- hydroxylated wz-ZnO(0001) (5.6 μ-OH nm⁻²), Zn atom (bonded to 2 C, and to O and 2 Zn of the surface) of intact adsorbed ZnEt2, surface coverage 0.92 nm⁻²: PBEsol ΔSCF on r²SCAN+rVV10 geometries (remark: its lab check passed, but had no case like this; the slab has an unscreened polarization field; the slab's own field lowers the top's lines by roughly 0.2 eV against the substrate's; at best metastable, as a reacted form is lower; a bond of the surface opens) core-level Zn 2p3/2 binding-energy shift (relative to the substrate's own line) 1.01 eV